Calculated properties

## O vacancy with 2 N in place of 2 O beside it near the interface of Al2O3 on Al0.25Ga0.75N(0001), Ga-face (0001) Al0.25Ga0.75N/a-Al2O3 interface 1, 0.8 Å into the Al2O3
HSE results
remark: one site in one model
integrated spin density in charge state +1: 1 μ_B
highest Hirshfeld atomic spin density, on N, q = +1: 0.78 μ_B

## one Br guest atom on free-standing monolayer h-BN containing a four-atom pore (one N site and its three neighbours) whose 6 rim atoms each bear one H, permeation TS
RPBE-D3(0) on r2SCAN+rVV10 geometries results
net magnetic moment: 1 μ_B